Simulation summary

YScGe2(010) surface in Pmc2_1, d_slab = 11.1 Å; r²SCAN; work function 3.49 eV
InSb2Te4, sheet; sX-LDA; work function 4.87 eV
HfPdCuGa(110) surface in F-43m, d_slab = 8.8 Å; HLE17; work function 4.48 eV
La2AsTe(110) surface in P4/mmm, d_slab = 15.6 Å; HSE03; work function 2.84 eV
TiCo2Al3 in P4/mmm, (110) surface, 4.0 Å film; GGA-PBEsol (remark: doubtful); work function 4.46 eV
RbCuFCl2(100) surface in I4/mcm, d_slab = 3.6 Å; HSE12s; work function 6.23 eV
La3CoAl3Sn2(10-10) surface in P-62m, d_slab = 6.4 Å; vdW-DF-C09; work function 3.16 eV
BaPtPdIn2(100) surface in P4/nmm, d_slab = 7.1 Å; r²SCAN (remark: doubtful: the cells may differ in a second way, such as a distortion that only some of them made, so their differences needn't come from the stated change); work function 3.54 eV
BaAu3Bi3 in P63/m, (0001) surface, 4.8 Å film; WC; work function 2.34 eV
Ti5NbRu6 in Immm, (001) surface, 13.0 Å film; r²SCAN+SOC; work function 4.53 eV
TaNb8, (100) film, about 10 Å thick, with Cr for the outermost Nb; HSE06 (remark: doubtful: the result may owe much to the strain of another method's geometry); work function 3.75 eV
Sr2MgRhO6(100) surface in I4/m, d_slab = 11.0 Å; r²SCAN (remark: not the ground state); work function 5.21 eV